Simulation summary

1. RuSi in Pm-3m, in tension along [221], other stresses relaxed: RPBE (remark: past the first instability in r2SCAN) true stress σ at a tensile strain of 7.5% 12.7 GPa, true stress σ at a tensile strain of 10% 15.4 GPa, true stress σ at a tensile strain of 12.5% 17.2 GPa, true stress σ at a tensile strain of 15% 18.3 GPa, true stress σ at a tensile strain of 17.5% 18.9 GPa, true stress σ at a tensile strain of 20% 19.3 GPa
2. TiN (titanium(III) nitride) in Fm-3m, cubic, ordered substitutional alloy with V occupying 1/8 of the Ti sites, neutral Ti7VN8 cell of symmetry Fm-3m, in tension along [100], other stresses relaxed: PBEsol (remark: may be of another magnetic state) true stress σ at a tensile strain of 1% 5.63 GPa, true stress σ at a tensile strain of 2.5% 13.0 GPa, true stress σ at a tensile strain of 5% 22.7 GPa, true stress σ at a tensile strain of 7.5% 29.5 GPa, true stress σ at a tensile strain of 10% 33.6 GPa, true stress σ at a tensile strain of 12.5% 35.3 GPa
3. WS2 in P63/mmc, 2H polytype, in tension along [2-1-10], other stresses relaxed: rev-vdW-DF2 (remark: the structure may change to another form before the highest stress) true stress σ at a tensile strain of 21.2% 19.4 GPa, true stress σ at a tensile strain of 22.5% 19.3 GPa, true stress σ at a tensile strain of 25% 18.6 GPa
4. W (wolfram) in Im-3m, cubic, ordered Be-for-W substitution (1 per 16 W sites), W15Be (Pm-3m), neutral cell, [100] uniaxial tension with lateral and shear stresses relaxed: PBEsol true stress σ at a tensile strain of 15% 24.3 GPa
5. ZrC (zirconium(IV) carbide) in Fm-3m, cubic, [111] tensile deformation with full transverse and shear relaxation: RPBE (remark: past the first instability in r2SCAN) true stress σ at a tensile strain of 17.5% 53.7 GPa, true stress σ at a tensile strain of 20% 58.4 GPa, true stress σ at a tensile strain of 22.5% 62.3 GPa, true stress σ at a tensile strain of 25% 65.6 GPa, true stress σ at a tensile strain of 27.5% 68.1 GPa, true stress σ at a tensile strain of 30% 70.0 GPa
6. Co (cobalt metal) in P6_3/mmc, hexagonal, strained along the (10-10) plane normal, no lateral cell relaxation: r²SCAN (remark: past the first instability in PBEsol) true stress σ at a tensile strain of 45% 31.3 GPa
7. CuPd in Pm-3m, in tension along [100], other stresses relaxed: r²SCAN true stress σ at a tensile strain of 1% 0.54 GPa, true stress σ at a tensile strain of 2.5% 1.14 GPa